First-principles data

HSE06 ΔSCF on r²SCAN geometries run on boron nitride (F-43m, cubic), pair made of nitrogen-site carbon and nitrogen-site carbon, charge 0, atom: B with 2 N at 1.51 Å and 2 C at 1.63 Å, 1.6 Å from the defect (remark: such values missed their lab check, which had only other elements) finished: B 1s core-level binding energy shift from the defect-free crystal = -1.04 eV